Q: What does PBEsol give for antimony substituting for tellurium in HgZnSeTe [P3m1] (1 of 9 replaced)?
A: The substitution energy E_sub is 0.8 eV.

Q: What does PBE give for Pt substituting for Ag (site 2 of 3) in Ag5In3 [P-3m1] (1 in 20) (remark: doubtful)?
A: The substitution energy E_sub is 0.2 eV.

Task: estimate the PET-OMAD-S (machine-learned potential) result for Ga substituting for Au (site 1 of 3) in Au5CuSn6 [C2/m] (1 in 15).
Answer: substitution energy E_sub 0.4 eV

Q: What does PBE give for cadmium substituting for aluminum (next to 9 Al and 2 Ru) in RuCuAl12 [Amm2] (1 of 48 replaced) (remark: doubtful: it includes the strain energy of another functional's geometry)?
A: The substitution energy E_sub is 0.5 eV.

Q: What does r2SCAN give for bismuth substituting for selenium (site 2 of 3) in Cd4SSe3 [P3m1] (1 of 12 replaced)?
A: The substitution energy E_sub is 2.7 eV.

Q: What does PBEsol give for tellurium substituting for chlorine in cesium hexachlororhenate (Cs2ReCl6) [Fm-3m] (1 of 24 replaced)?
A: The substitution energy E_sub is 2.5 eV.

Task: estimate the revPBE+D3(BJ) result for gold substituting for cadmium in CdHgS2 [P-4m2] (1 of 8 replaced) (remark: doubtful: it includes the strain energy of another functional's geometry).
Answer: substitution energy E_sub 2.3 eV

Q: What does PET-OMat-S (machine-learned potential) give for Co substituting for Cu in B2 PdCu [Pm-3m] (1 in 16)?
A: The substitution energy E_sub is 0.6 eV.

Task: estimate the PBEsol result for bismuth substituting for tin in MgCu2Sn [P6_3/mmc] (1 of 6 replaced) (remark: doubtful: it includes the strain energy of another functional's geometry).
Answer: substitution energy E_sub 0.9 eV

Q: What does PBEsol give for a substitutional arsenic dopant (site 1 of 2) in R8 silicon (1 of 32 replaced) (remark: doubtful)?
A: The substitution energy E_sub is 0.4 eV.

Q: What does PBEsol give for lead substituting for gallium in GaAlAsSb [Pmm2] (1 of 8 replaced) (remark: doubtful)?
A: The substitution energy E_sub is 1.1 eV.

Q: What does PBE+D3(BJ) give for vanadium substituting for molybdenum (next to 3 Se and 3 Te) in Mo2Se3Te [P3m1] (1 of 8 replaced)?
A: The substitution energy E_sub is 0.1 eV.

Q: What does r2SCAN give for Bi substituting for Mo in TiNb2MoN4 [P-6m2] (1 in 4)?
A: The substitution energy E_sub is 6.6 eV.

Q: What does PET-OMat-S+D3(BJ) (machine-learned potential) give for cobalt substituting for ruthenium in marcasite-type ruthenium diantimonide (1 of 8 replaced)?
A: The substitution energy E_sub is 0.3 eV.

Task: estimate the AM05 result for lead substituting for magnesium in MgGa3 [P6_3/mmc] (1 of 6 replaced) (remark: doubtful: it includes the strain energy of another functional's geometry).
Answer: substitution energy E_sub 1.1 eV

Q: What does PBEsol give for aluminum substituting for nickel (next to 12 Ni) in CuNi7 [Fm-3m] (1 of 28 replaced)?
A: The substitution energy E_sub is -1.6 eV.

Task: estimate the PBEsol result for phosphorus substituting for arsenic in β-BaZn2As2 (1 of 10 replaced).
Answer: substitution energy E_sub 0.0 eV

Task: estimate the SevenNet-l3i5 (machine-learned potential) result for tantalum substituting for tin in TiSnO4 [I-4m2] (1 of 5 replaced).
Answer: substitution energy E_sub -4.2 eV

Task: estimate the PBEsol+D3(BJ) result for Bi substituting for Ge (next to 1 Ge and 3 Sn) in SnGeSi [P3m1] (1 in 8) (remark: doubtful: it includes the strain energy of another functional's geometry).
Answer: substitution energy E_sub 1.1 eV

Q: What does r2SCAN give for arsenic substituting for carbon (site 1 of 4) in SnSi3C4 [P3m1] (-1.5% biaxial strain in the (0001) plane (indexed on the ordered cell), 1 in 16)?
A: The substitution energy E_sub is 3.8 eV.

Task: estimate the rev-vdW-DF2 result for As substituting for Se in Hg3SeTe2 [P3m1] (1 in 4) (remark: doubtful: it includes the strain energy of another functional's geometry).
Answer: substitution energy E_sub 1.0 eV

Task: estimate the PBE result for chlorine substituting for sulfur in cobalt antimony sulfide (CoSbS) [P2_13] (1 of 16 replaced) (remark: doubtful: it includes the strain energy of another functional's geometry).
Answer: substitution energy E_sub 1.0 eV

Q: What does MACE-MPA-0 (machine-learned potential) give for cadmium substituting for gallium in a sheet of InGaTe2 (1 of 9 replaced)?
A: The substitution energy E_sub is 0.3 eV.

Q: What does PBE+D3(BJ) give for niobium substituting for tungsten (site 1 of 2) in WMoS3Se [P3m1] (1 of 6 replaced)?
A: The substitution energy E_sub is -0.7 eV.

Q: What does PW91 give for magnesium substituting for aluminum (site 2 of 4) in InAl2Sb3 [P1] (1 of 8 replaced) (remark: doubtful: it includes the strain energy of another functional's geometry)?
A: The substitution energy E_sub is 0.3 eV.

Q: What does LDA give for bismuth substituting for tin (site 2 of 2) in Sn2GeSiO8 [Cmm2] (1 of 4 replaced)?
A: The substitution energy E_sub is 3.7 eV.

Q: What does LDA give for fluorine substituting for oxygen (next to 2 Zn) in Sn3ZnO4 [Pmm2] (1 of 16 replaced) (remark: doubtful: it includes the strain energy of another functional's geometry)?
A: The substitution energy E_sub is -0.1 eV.

Task: estimate the AM05 result for fluorine substituting for oxygen (next to 2 Ti) in Ba3ZrTi2O9 [Cmm2] (1 of 18 replaced) (remark: doubtful: it includes the strain energy of another functional's geometry).
Answer: substitution energy E_sub -0.2 eV

Q: What does PBEsol give for chlorine substituting for oxygen in magnesium chromite (MgCr2O4) [I4_1/amd] (1 of 16 replaced)?
A: The substitution energy E_sub is 4.3 eV.

Q: What does TPSS give for Sr substituting for Rb in RbZn4As3 [P4/mmm] (1 in 4) (remark: doubtful: it includes the strain energy of another functional's geometry)?
A: The substitution energy E_sub is -0.4 eV.

Q: What does PET-OMat-S+D3(BJ) (machine-learned potential) give for lead substituting for gallium (site 1 of 3) in InGa3Te4 [P3m1] (1 of 12 replaced)?
A: The substitution energy E_sub is 0.9 eV.

Q: What does PBE give for germanium substituting for silicon (site 1 of 2) in IrPtSi2 [Pmn2_1] (1 of 16 replaced)?
A: The substitution energy E_sub is 0.7 eV.